Simulation summary

1. RuF5 adsorbed on Al-terminated RuAl(100) with 14.9 × 10¹⁴ atoms/cm² of predeposited Al, 1.07 nm² cell: rev-vdW-DF2 (remark: the surface itself rearranges; it may split as it lands; the layer is metastable) minimum adsorbate–surface Ru–Al distance 2.55 Å, minimum adsorbate–surface F–Al distance 1.75 Å, longest ruthenium-fluorine bond length in the adsorbate 2.16 Å